In2TeP (Imma) by SCAN => DOS near E_F (about ±0.2 eV) 0.222 states/eV per atom